formula, symmetry, theory, result
MnVSiO5, "Cc, No. 9", r2SCAN+U, volume 10.7 A^3/atom
KLi2AlH6, "I4/mmm, No. 139", r2SCAN meta-GGA, theoretical direct band gap 2.43 eV